crystal  case  theory  remark  result
Si/Ce co-substituted Hf₀.₅Zr₀.₅O₂ (monoclinic, P21/c) with cation fractions of 3.12% and 3.12%, respectively  σ = 0, single SQS configuration, Hf₁₅Zr₁₅SiCeO₆₄  DFT (PBEsol)  -  mean static permittivity (at fixed strain) 19.3; lowest principal static permittivity (at fixed strain) 16.4; middle principal static permittivity (at fixed strain) 19.7; highest principal static permittivity (at fixed strain) 22.0
polar orthorhombic (Pca21) ZrO₂ with Ga on 9.38% of the cation sites and V on 9.38% of the cation sites  σ = 0, single SQS configuration, Zr₂₆Ga₃V₃O₆₄  r2SCAN meta-GGA  the polar phase is strongly distorted  mean static permittivity (at fixed strain) 40.7; static permittivity along the long axis a (at fixed strain) 33.3; static permittivity along b (at fixed strain) 37.4; static permittivity along the polar axis c (at fixed strain) 51.5
Lu-doped monoclinic HfO₂ (P21/c) with Lu on 6.25% of cation sites and charge-compensating vacancies on 1.56% of O sites  εxx = εyy = +2% referred to the polar phase's (001) plane, this phase's own lowest-energy orientation, one SQS realization, Hf₃₀Lu₂O₆₃  DFT-LDA  not checked against measurements  mean static permittivity (at fixed strain) 17.0; static permittivity normal to the film (at fixed strain, with its long axis in the film's plane and its twofold axis in the film's plane) 19.4; mean optical permittivity 4.90; lowest principal static permittivity (at fixed strain) 14.4; middle principal static permittivity (at fixed strain) 17.3; highest principal static permittivity (at fixed strain) 19.4
monoclinic (P21/c) Hf0.5Zr0.5O2 with Ba on 3.12% of the cation sites and Ta on 6.25% of the cation sites  stress-free, one quasi-random Zr15Hf14Ta2BaO64 cell  r2SCAN meta-GGA  -  mean static permittivity (at fixed strain) 20.4; lowest principal static permittivity (at fixed strain) 16.4; middle principal static permittivity (at fixed strain) 21.7; highest principal static permittivity (at fixed strain) 23.2
superlattice of alternating (110) layers of rock-salt MgO and ZnO  2 and 2 cation planes in turn, stress-free, space group Pmmn, pseudocubic axes a ≤ b, single domain at 0 K and fixed strain  r2SCAN+rVV10 with PBEsol's Born charges and ε∞  not checked against measurements; r2SCAN+rVV10 misses the rise in permittivity seen in real (Be,Mg)O films  mean static permittivity 14.7; static permittivity normal to the layers 13.7; static permittivity along a 14.9; static permittivity along b 15.0; static permittivity along c 14.3
perovskite BaZrO₃ supercell of 8 formula units with 1 Zr replaced by Mg and another 2 by Ta  lowest-energy arrangement found, stress-free, space group P4/m, pseudocubic axes with a ≤ b ≤ c, single domain at 0 K, clamped strain  DFT (PBEsol)  the same calculation in r2SCAN+rVV10 missed its lab check  mean static permittivity 57.0; static permittivity along a 54.9; static permittivity along b 58.0; static permittivity along c 58.0
V/N co-substituted polar orthorhombic ZrO₂, V at 6.25% of the cation sublattice and N at 3.12% of the anion sublattice  σ = 0, single SQS configuration, Zr₃₀V₂O₆₂N₂  DFT-LDA  -  mean static permittivity (at fixed strain) 27.5; static permittivity along the long axis a (at fixed strain) 23.0; static permittivity along b (at fixed strain) 29.0; static permittivity along the polar axis c (at fixed strain) 30.5
Ca:Hf₀.₅Zr₀.₅O₂, monoclinic P21/c, with Ca on 3.12% of cation sites, compensating V_O on 1.56% and uncompensated V_O on 1.56% of O sites  σ = 0, single SQS configuration, Zr₁₆Hf₁₅CaO₆₂  DFT (PBEsol)  not checked against measurements  mean static permittivity (at fixed strain) 19.4; mean optical permittivity 5.28; lowest principal static permittivity (at fixed strain) 16.2; middle principal static permittivity (at fixed strain) 20.2; highest principal static permittivity (at fixed strain) 21.8
tetragonal polymorph of Hf₀.₇₅Zr₀.₂₅O₂ (P42/nmc) with germanium replacing 3.12% of the host cations  σ = 0, single SQS configuration, Hf₂₃Zr₈GeO₆₄  DFT-LDA  the same calculation in r2SCAN+rVV10 missed its lab check; functionals disagree widely  mean static permittivity (at fixed strain) 42.0; lowest principal static permittivity (at fixed strain) 20.1; middle principal static permittivity (at fixed strain) 52.0; highest principal static permittivity (at fixed strain) 54.0